With WC, we obtain for trigonal elemental selenium (remark: doubtful: it includes the strain energy of another functional's geometry) a total energy with respect to the P3121 structure of 0.01 meV atom⁻¹.
With PBEsol, we obtain for SiO2 (P6222) a total energy with respect to the P3121 structure of 5.43 meV atom⁻¹.
Calculations on monoclinic tellurium (No. 12) with LDA (remark: doubtful: it includes the strain energy of another functional's geometry) yield a total energy with respect to the P3121 structure of 19.29 meV atom⁻¹.
With PBEsol, we obtain for BeF2 (P6222) (remark: doubtful: it includes the strain energy of another functional's geometry) a total energy with respect to the P3121 structure of 2.74 meV atom⁻¹.